Computed values

crystal  space group  case  method  remark  result
amorphous Ga-Zn oxide (Ga:Zn = 5:1)  -  O atom (bonded to 3 Ga; 2.42 Å from the defect) at interstitial H (charge -1; as H on metal; nearest metals Ga at 1.7 Å, Ga at 2.0 Å, Ga at 2.2 Å, Ga at 2.7 Å and Ga at 2.9 Å)  LAK on r²SCAN geometries  such values missed their lab check; a learned potential made the glass; usually not the lowest form at this charge  electric quadrupole coupling constant C_Q of the O-17 nucleus 5.43 MHz
dissociation of adsorbed CH₂C(O)CHC(C)O into adsorbed CH₂C(O)CHCC and O on Ru(101̄1)  -  -  harmonic transition-state theory on RPBE//rev-vdW-DF2  -  decadic logarithm of the forward rate coefficient in s⁻¹ at 200 °C 3.4; decadic logarithm of the forward rate coefficient in s⁻¹ at 300 °C 5.2; decadic logarithm of the forward rate coefficient in s⁻¹ at 400 °C 6.5; log10(k_rev/s⁻¹) at 300 °C, per site at unit coverages -3.1
pair of neutral Cu and Se atoms in vacuum  -  lowest electronic state found, positive when Se carries the partial positive charge  scalar-relativistic r²SCAN  -  dipole moment μ at an interatomic distance of 2 Å -3.32 D
Zr4Al3  P6/mmm  Zr vacancy  PBEsol + transition-state theory with r²SCAN vibrations  the same calculation in r2SCAN missed its lab check on diffusion in compounds; a lower path may exist  log10 of the defect diffusivity in the basal plane in cm²/s at 300 °C -25.9